First-principles data

formula & method & remark & harmonic Gibbs free energy of adsorption at 10 Pa and 200 °C [eV] & harmonic Gibbs free energy of adsorption at 10 Pa and 300 °C [eV] & harmonic Gibbs free energy of adsorption at 10 Pa and 400 °C [eV] \\
\hline
SiH$_{3}$OH adsorbed on CsCl-type RuSi(110) with Ru/Si termination & optB88-vdW//rev-vdW-DF2 & the same calculation in rev-vdW-DF2 missed its lab check on binding energies & -0.30 & -0.04 & 0.21 \\